Computed values

crystal & symmetry & method & formation energy [eV/atom] \\
\hline
LaPtCuGe$_2$ & P4/nmm & r2SCAN meta-GGA & -0.8 \\
D022 TaNi3 & I4/mmm & r2SCAN meta-GGA & -0.3 \\